Simulation summary

crystal, case, method, remark, result
amorphous In-Ga-Zn oxide (In:Ga:Zn = 1:4:1), "Ga atom (bonded to 4 O; 2.43 Å from the defect) at an O vacancy holding two H (charge +2; as one H on metal and a hydroxyl; the missing O was bonded to 1 In, 1 Ga and 1 Zn; nearest metals Ga at 2.0 Å, In at 2.2 Å, Zn at 2.2 Å, Ga at 3.2 Å and Ga at 3.8 Å)", HSE06 on r2SCAN geometries, "such values missed their lab check; a learned potential made the glass; the sign means little, as η is near 1", C_Q (e²qQ/h) of ⁷¹Ga -22.8 MHz
amorphous In-Ga oxide (In:Ga = 1:5), "Ga atom (bonded to 5 O; 3.59 Å from the defect) at an O vacancy (charge 0; the missing O was bonded to 3 Ga; nearest metals Ga at 1.4 Å, Ga at 1.7 Å, Ga at 2.1 Å, Ga at 3.1 Å and Ga at 3.6 Å)", r²SCAN, such values missed their lab check; a learned potential made the glass, C_Q (e²qQ/h) of ⁷¹Ga 22.4 MHz; electric-field-gradient (EFG) asymmetry η 0.07
a-In-Ga-O (cation ratio In:Ga = 2:1), "Ga atom (bonded to 4 O; 3.67 Å from the defect) at interstitial H (charge -1; as H on metal; nearest metals In at 1.7 Å, In at 2.7 Å, In at 2.9 Å, In at 3.3 Å and In at 3.4 Å)", LAK on r2SCAN geometries, such values missed their lab check; a learned potential made the glass; usually not the lowest form at this charge; includes a lasting rearrangement of the glass, C_Q (e²qQ/h) of ⁷¹Ga 15.6 MHz
amorphous Ga-Zn oxide (Ga:Zn = 2:1), "Ga atom (bonded to 4 O; 3.16 Å from the defect) at interstitial H (charge -1; as a hydroxyl; nearest metals Zn at 2.3 Å, Ga at 2.4 Å, Zn at 2.9 Å, Ga at 2.9 Å and Ga at 3.1 Å)", HSE06 on r2SCAN geometries, such values missed their lab check; a learned potential made the glass; metals trap two of the electrons; includes a lasting rearrangement of the glass, C_Q (e²qQ/h) of ⁷¹Ga -11.7 MHz